{"formula": "In2GaN3", "sg": "P-3m1", "case": "+2% isotropic strain within the (0001) plane", "xc": "MACE-MPA-0 (machine-learned potential)", "volume [Å³ per atom]": 12.2}